Calculated properties

Sc2Zr2O7(110) surface [C2/m], 10.6 Å film
functional: r2SCAN+rVV10
ionization potential: 7.08 eV

scheelite-type BaWO4, substitutional manganese on the tungsten site (MnW), 1 in 4
functional: r2SCAN+rVV10
substitution energy: 4.23 eV

Co2B [I4/mcm], substitutional titanium on the cobalt site (TiCo), 1 in 16
functional: DFT-r2SCAN
density of states within about 0.4 eV of the Fermi level: 0.673 states/eV per atom
spin polarisation near the Fermi level: -50.97 %
net spin moment of the cell: 16.55 μB
largest spin moment on one atom: 1.549 μB

TiAu9 [C2/m]
functional: OFR2
density of states within about 0.4 eV of the Fermi level: 0.457 states/eV per atom

Hf3Zr2S2Se8 [Cm], freestanding sheet, 2 layers
functional: r2SCAN+D3(BJ)
mean distance to the nearest neighbour: 2.621 Å
height between the outermost atoms: 9.412 Å
mean spacing of the layers: 6.179 Å

In6GaP7 [P1]
functional: DFT-r2SCAN
lattice constant a: 5.840 Å
lattice constant b: 7.148 Å
lattice constant c: 9.235 Å

NpAl4(100) surface [Imma], 4.4 Å film
functional: PBEsol+SOC
remark: not the ground state
work function: 3.74 eV

NbRh [P4/mmm], substitutional scandium on the niobium site (ScNb), 1 in 16
functional: DFT-r2SCAN
lattice constant a: 2.872 Å
lattice constant c: 3.809 Å
mean distance from the doped site to its 12 nearest neighbours: 2.847 Å
change in volume per atom: 0.474 %

ZnGa8Al2 [Cmmm]
functional: DFT-r2SCAN
density of states within about 0.4 eV of the Fermi level: 0.354 states/eV per atom

PdNiSn2 [P-3m1], (10-10) surface, 13.9 Å film
functional: HSE12s
density of states within about 0.2 eV of the Fermi level: 0.413 states/eV per atom

Ta4VMoC4 [P-1], Sc substituting for Ta (site 2 of 2), 1 in 12
functional: DFT-PBEsol
density of states within about 0.4 eV of the Fermi level: 0.500 states/eV per atom

VPd14Al [P4/mmm], neutral Pd vacancy (site 2 of 5), 32-atom cell, from the pure elements
functional: DFT-r2SCAN
formation energy: 1.11 eV

RhCu5(10-10) surface [R32], 7.6 Å film
functional: r2SCAN+SOC
work function: 4.48 eV

K3CrO8 [I-42m]
functional: r2SCAN+rVV10
largest spin moment on one atom: 1.114 μB

In4AlAsSb4 [I-4m2]
functional: MS-B86bl
volume: 33.1 Å³/atom

Rb2CaSn2Se4(010) surface [C2/m], 6.2 Å film
functional: DFT-HSE06
remark: doubtful: the cell's symmetry or starting geometry may have kept it from a lower structure
calculated smallest direct gap: 2.324 eV

YRh4Si2 [P42/mnm], Sb substituting for Si, 1 in 8
functional: DFT-HSE06
density of states within about 0.4 eV of the Fermi level: 0.412 states/eV per atom

HfTaB4 [P6/mmm], (11-20) surface, 7.8 Å film
functional: HSE12s+SOC
density of states within about 0.2 eV of the Fermi level: 0.172 states/eV per atom

SrO [P63/mmc], (10-11) surface, 11.9 Å film
functional: DFT-r2SCAN
surface energy: 1.05 J/m2

Pt4Cu3 [I4/mmm], (100) surface, 6.8 Å film
functional: MEAM (force field)
surface energy: 1.72 J/m2

Ba3Zn2NiO6 [C2]
functional: DFT-PBEsol
volume: 16.3 Å³/atom

Mg4Au3Cu(11-20) surface [R-3m], 11.4 Å film
functional: DFT-r2SCAN
mean distance to the nearest neighbour: 2.736 Å
distance between the film's outermost nuclei: 9.269 Å
shortest distance between two atoms: 2.664 Å

U2Co3Ge [P63/mmc]
functional: AM05
remark: doubtful
formation energy: -0.40 eV/atom

stannite Cu2HgSiTe4 [I-42m], substitutional silver on the copper site (AgCu), 1 in 8
functional: optB88-vdW
calculated gap between filled and empty levels: 0.000 eV